DFT results

At the LDA level, tetragonal Ge1 Te4 Y5(001) surface (space group I4/m, no. 87) (9.0 Å film) shows an E_vac − EF of 3.42 eV.

At the HSE06 level, a (100) film of YAu (about 11 Å thick, with Co for the outermost Au) (remark: doubtful) shows an E_vac − EF of 3.01 eV.

According to MS-PBEl, a (110) film of TiV2 (about 9 Å thick) has an E_vac − EF of 4.58 eV.

At the PBEsol level, tetragonal Ca1 Sr3 Zn2(110) surface (space group P4mm, no. 99) (10.9 Å film) shows an E_vac − EF of 2.78 eV.

At the PBEsol level, tetragonal Cu1 Rh8(100) surface (space group I4/mmm, no. 139) (8.0 Å film) shows an E_vac − EF of 4.58 eV.

According to SOGGA, the (110) surface of CoPtNi2Al2 (space group P4mm) (6.0 Å film) has an E_vac − EF of 4.93 eV.

According to r²SCAN, the (11-20) surface of ScHfN (space group P3m1) (8.0 Å film) has an E_vac − EF of 3.25 eV.

At the r²SCAN level, hexagonal Al3 Ir1 Ta2(10-10) surface (space group P63/mmc, no. 194) (4.4 Å film) shows an E_vac − EF of 3.97 eV.

According to vdW-DF-cx, orthorhombic As2 Nb3 P1(010) surface (space group Imm2, no. 44) (15.2 Å film) has an E_vac − EF of 4.43 eV.

At the HSEsol level, a (110) film of GdPtSi (about 7 Å thick, with Pd for the outermost Pt) shows an E_vac − EF of 3.82 eV.

According to r2SCAN+SOC, tetragonal Al1 La1 Pt1 Si2(100) surface (space group I4mm, no. 107) (6.5 Å film) has an E_vac − EF of 3.94 eV.

At the vdW-DF2 level, tetragonal Ag1 Ti2 Zr3(101) surface (space group P4/mmm, no. 123) (11.9 Å film) shows an E_vac − EF of 3.87 eV.

According to r2SCAN+D3(BJ)-ATM, the (10-11) surface of Ti7Sn4 (space group R-3m) (9.5 Å film) has an E_vac − EF of 3.79 eV.

At the optPBE-vdW level, the (11-20) surface of Au2AgCuIn (space group R3m) (8.9 Å film) shows an E_vac − EF of 4.52 eV.

According to r²SCAN, the (010) surface of LaPSe (space group Pnma) (11.6 Å film) has an E_vac − EF of 4.24 eV.

At the PBEsol level, hexagonal C1 Hf1 Nb1 S1(11-20) surface (space group P-6m2, no. 187) (8.3 Å film) shows an E_vac − EF of 3.73 eV.

At the r²SCAN level, rhombohedral Hf1 N2 Sc1(11-20) surface (space group R-3m, no. 166) (7.9 Å film) shows an E_vac − EF of 2.55 eV.

According to HSE06, tetragonal Co1 Pt8(100) surface (space group I4/mmm, no. 139) (8.2 Å film) (remark: doubtful) has an E_vac − EF of 5.04 eV.

At the r²SCAN level, a (10-10) slab of Mg1 N1 Y3 (about 8 Å thick ({211} on the underlying cubic axes)) shows an E_vac − EF of 2.88 eV.

According to r²SCAN, NaCl-type cerium nitride(110) surface (3.5 Å film) has an E_vac − EF of 2.46 eV.

At the PBEsol level, the (11-20) surface of HfZrAsP (space group R3m) (3.7 Å film) shows an E_vac − EF of 4.45 eV.

According to PBEsol, hexagonal Co3 Ti1(0001) surface (space group P63/mmc, no. 194) (10.3 Å film) has an E_vac − EF of 4.88 eV.

According to TM, hexagonal Cu1 Mg5(10-10) surface (space group P-62m, no. 189) (4.6 Å film) has an E_vac − EF of 3.52 eV.

According to optPBE-vdW, tetragonal Pt2 Si2 Zr1(100) surface (space group P4/nmm, no. 129) (3.9 Å film) has an E_vac − EF of 4.27 eV.

According to HSE06, trigonal Ga2 Ir2 La1 Sr1(11-20) surface (space group P-3m1, no. 164) (4.3 Å film) has an E_vac − EF of 2.92 eV.

At the HISS level, tetragonal In1 Mn1 Ti2(110) surface (space group P4/mmm, no. 123) (8.5 Å film) shows an E_vac − EF of 4.60 eV.

At the r²SCAN level, the (11-20) surface of Mg8Ag6Sn (space group R-3) (8.0 Å film) shows an E_vac − EF of 3.91 eV.

According to r2SCAN+rVV10, the (110) surface of MnFe2PdNi2 (space group P4/mmm) (5.5 Å film) has an E_vac − EF of 4.60 eV.

At the HSE06 level, the (11-20) surface of Zr2O (space group P-3m1) (4.9 Å film) shows an E_vac − EF of 3.08 eV.

At the HSE06 level, the (110) surface of FeCo2Ni (space group P4mm) (5.2 Å film) shows an E_vac − EF of 4.43 eV.

At the r²SCAN level, a (100) slab of O1 Pd1 Sc3 (about 9 Å thick (on the ordered crystal's own axes)) shows an E_vac − EF of 2.84 eV.

According to r2SCAN+D3(BJ)+SOC, the (110) surface of MgZrPtPd (space group F-43m) (9.2 Å film) has an E_vac − EF of 4.00 eV.